Simulation summary

| Formula | Symmetry | System | Method | Remark | Result |
|---|---|---|---|---|---|
| cubic GaTe | F-43m | - | PET-MAD-S 1.6 (machine-learned potential) | doubtful: it includes the strain energy of another functional's geometry | energy relative to the P-6m2 phase 376.5 meV per atom |
| rhombohedral CoCu | R-3m | - | WC | - | energy relative to the P-6m2 phase -12.96 meV per atom; isotropic Poisson ratio (VRH) 0.322; longitudinal sound speed in the polycrystalline material 5.804 km/s; transverse sound velocity v_t of the polycrystalline aggregate 2.971 km/s; Debye temperature (elastic) 446.1 K |
| hexagonal BN | P-6m2 | starting from the WC-type structure | PET-OMat-S (machine-learned potential) | doubtful: it includes the strain energy of another functional's geometry | energy relative to the P-6m2 phase 2581 meV per atom |
| AlN | P-6m2 | started as WC type | DFT-LDA | doubtful: it includes the strain energy of another functional's geometry | energy relative to the P-6m2 phase 276.4 meV per atom |
| delta-GaSe | - | - | PBE+D3(BJ) | - | energy relative to the P-6m2 phase 0.33 meV per atom |
| cubic RhCo | Pm-3m | - | DFT-LDA | doubtful: it includes the strain energy of another functional's geometry | energy relative to the P-6m2 phase 186.3 meV per atom |
| B2 TiCu | Pm-3m | - | PET-OMat-S (machine-learned potential) | - | energy relative to the P-6m2 phase -147.2 meV per atom |
| tetragonal InAlN2 | P-4m2 | - | DFT-LDA | - | energy relative to the P-6m2 phase -307.8 meV per atom |
| 4H-SiC | - | initial space group P63mc, form 1 | r2SCAN meta-GGA | doubtful: it includes the strain energy of another functional's geometry | energy relative to the P-6m2 phase -509.3 meV per atom |
| trigonal MgZnO2 | P3m1 | - | MACE-MPA-0+D3(BJ) (machine-learned potential) | - | energy relative to the P-6m2 phase -11.93 meV per atom |
| rhombohedral ZrTiN2 | R-3m | - | PET-OMAD-S (machine-learned potential) | - | energy relative to the P-6m2 phase -75.39 meV per atom |
| orthorhombic TiTa | Cmmm | - | EAM (force field) | - | energy relative to the P-6m2 phase -63.58 meV per atom |
| InS | P63/mmc | - | SCAN | doubtful: it includes the strain energy of another functional's geometry | energy relative to the P-6m2 phase -1.37 meV per atom |
| InGaSe2 | P4/ncc | - | rev-vdW-DF2 | - | energy relative to the P-6m2 phase -4.06 meV per atom |
| wurtzite SiGe | - | - | WC | doubtful: it includes the strain energy of another functional's geometry | energy relative to the P-6m2 phase -0.61 meV per atom |
| B2 TiCo | Pm-3m | - | DFT-LDA | doubtful | energy relative to the P-6m2 phase -367.0 meV per atom |
| rhombohedral TiRh | R-3m | - | PET-OMAD-S (machine-learned potential) | - | energy relative to the P-6m2 phase -38.64 meV per atom |
| tetragonal InGaN2 | I-42d | - | PBEsol+D3(BJ) | doubtful: it includes the strain energy of another functional's geometry | energy relative to the P-6m2 phase -245.0 meV per atom |
| cubic NbS | F-43m | - | DFT-LDA | doubtful: it includes the strain energy of another functional's geometry | energy relative to the P-6m2 phase 747.1 meV per atom |
| γ-TiAl | - | - | EAM (force field) | - | energy relative to the P-6m2 phase -107.4 meV per atom |
| rhombohedral CoPd | R-3m | - | MACE-MPA-0 (machine-learned potential) | - | energy relative to the P-6m2 phase -2.07 meV per atom |
| β-GaS | - | initially P63/mmc | r2SCAN+D3(BJ) | - | energy relative to the P-6m2 phase -0.14 meV per atom |
| B2 LiPd | - | - | r2SCAN meta-GGA | doubtful: it includes the strain energy of another functional's geometry | energy relative to the P-6m2 phase 26.72 meV per atom |
| tetragonal TiNbN2 | I41/amd | - | WC | doubtful: it includes the strain energy of another functional's geometry | energy relative to the P-6m2 phase -93.52 meV per atom |
| cubic HfS | Fm-3m | - | DFT (PBEsol) | doubtful: it includes the strain energy of another functional's geometry | energy relative to the P-6m2 phase 395.1 meV per atom |
| rhombohedral CdHgTe2 | R3m | - | DFT (PBE) | - | energy relative to the P-6m2 phase -148.3 meV per atom |